DFT results

The band of the bend of CH bonded to two C and two Mo (mixed with the bend of CH bonded to two C and Mo; C-C stretch of CH bonded to two C and Mo; the 4th highest in wavenumber of 7 such; 2 modes per cell) at the reacting site before the step C5H5* + H* → CpH (earlier: CpH dissociates at a bond to H) on Mo(110) (clean) (1.1 nm² cell) was studied in r2SCAN+rVV10 (remark: such values missed their lab check in r2SCAN+rVV10), where its intensity-weighted average harmonic wavenumber equals 1031 cm⁻¹.
Within rev-vdW-DF2, MoO₂(HBr)(NH)Br(ads) on β-Mo₂N(001) (Mo/N-term.) (remark: some starts fell apart, so it may be short-lived) is found to have a work function shift on adsorption at 1 adsorbate per 1.08 nm² of 0.00 eV.
A Ga atom (neighbours O at 1.83, 1.83 and 1.94 Å; H at 1.55 Å; nearest metal Zn at 2.78 Å; 1.55 Å from the defect) at interstitial H (charge -1; as H on metal; nearest metals Ga at 1.6 Å, Zn at 2.3 Å, Zn at 2.4 Å, Ga at 2.7 Å and Zn at 3.1 Å) in amorphous In-Ga-Zn oxide (In:Ga:Zn = 1:3:2) was studied in r²SCAN (remark: such values missed their lab check; a learned potential made the glass; usually not the lowest form at this charge), where its ⁷¹Ga QCC (C_Q) equals 22.8 MHz and its asymmetry η_Q of the quadrupole coupling tensor equals 0.65.
bond cleavage in HCOOH* to yield CHOH* and O* on Rh(111) with an acetylacetonate adlayer of 1.3 ligands nm⁻² (1.57 nm² cell, acac: acetylacetonate) was studied in harmonic transition-state theory on r2SCAN+rVV10//rev-vdW-DF2 (remark: the same calculation in rev-vdW-DF2 missed its lab check on clean surfaces' barriers; the barrier may be too high, as the path starts above the reactants' lowest state; any barrier to entering the layer is left out; the slab's lower magnetic state isn't used), where its log10 of the probability of reaction per impinging gas molecule at 300 °C, provided the layer does not block it equals -4.8.